Computed values

DFT (r2SCAN) run on rhombohedral ordered Mg0.5Cd0.5O (R-3m) finished: lattice constant a = 3.139 Å, lattice constant c = 15.72 Å, density = 6.267 g/cm³, mean distance to the nearest neighbour = 2.192 Å
DFT (r2SCAN) run on scheelite-type LuVO4 (I41/a) finished: lattice constant a = 4.970 Å, lattice constant c = 10.99 Å, density = 7.093 g/cm³, mean distance to the nearest neighbour = 1.820 Å [experiment: LuVO4 (zircon-type, I41/amd): density = 6.266 g/cm³ (single crystal, 296 K, X-ray density, single-crystal X-ray diffraction)]